EtOH adsorbed on Ge(111), with one Cl on each top Ge atom, 0.80 intact molecules per nm² by r²SCAN+rVV10 → d_min(H_ads···Cl_surf), nonbonded 2.64 Å